Computed values

[r2SCAN] wurtzite AlN (P63mc), Ge on Al's site next to Sc on Al's site, charge -1 (remark: such values missed their lab check): initial-state ΔBE(N 1s) vs. defect-free crystal (single atom at r = 5.7 Å from defect center) = -0.70 eV
[r2SCAN] disilicon dinitride oxide (Si2N2O) (Cmc2_1), C–C complex (C(N)–C(N)), net charge +2 e (remark: such values missed their lab check): initial-state ΔBE(N 1s) vs. defect-free crystal (single atom at r = 3.4 Å from defect center) = 0.91 eV, initial-state ΔBE(N 1s) vs. defect-free crystal (single atom at r = 3.6 Å from defect center) = 1.18 eV, initial-state contribution to the N 1s XPS binding-energy shift from the pristine crystal, averaged over 2 atoms 3.7 Å from the defect centre = 1.23 eV, initial-state ΔBE(N 1s) vs. defect-free crystal (single atom at r = 4.0 Å from defect center) = 1.62 eV, initial-state ΔBE(O 1s) vs. defect-free crystal (single atom at r = 4.3 Å from defect center) = 1.82 eV, initial-state ΔBE(N 1s) vs. defect-free crystal (single atom at r = 6.1 Å from defect center) = 2.48 eV
[r2SCAN] wurtzite gallium mononitride, As–Zn complex (As(N)–Zn(Ga)), net charge +1 e (remark: such values missed their lab check; the ground state's spin is unsure): initial-state N 1s BE shift vs. pristine bulk (one atom at 2.4 Å from the defect center, lower-valued of 2 distinct environments there) = 0.42 eV, initial-state ΔE_B(N 1s) w.r.t. perfect crystal (avg. of 2 atoms at r = 2.4 Å from defect center, higher-valued of 2 site types at this r) = 0.50 eV, initial-state ΔBE(N 1s) vs. defect-free crystal (single atom at r = 3.2 Å from defect center) = 0.30 eV, initial-state contribution to the N 1s XPS binding-energy shift from the pristine crystal, averaged over 2 atoms 4.3 Å from the defect centre = 0.65 eV